Calculated properties

Crystal  Functional  Radius of the largest interstitial hole, to the nearest nucleus [Å]
asymmetric 52.2° grain boundary (3 -4 0)/(2 -11 10) (Σ75) in L12 Al3Sc  r2SCAN meta-GGA  2.35